AlN (space group P6₃mc), cleavage along a (10-10) plane doped with Mn at Al sites, wurtzite structure, 1.62 Mn per nm² or 1 per 4 primitive cells of the plane, neutral cell, cut between atomic planes 1.79 Å apart, with Al and N outermost on both sides by r²SCAN+rVV10 on r²SCAN geometries (remark: not checked against measurements; may depend on the slab's thickness) -> relaxed ΔW_sep per Mn atom (bulk-to-surface E_seg, negative if embrittling) -1.36 eV, relative change in relaxed cleavage energy compared with the pristine crystal -6.7 %, Griffith work of fracture after relaxation (both fracture surfaces together) 4.89 J/m^2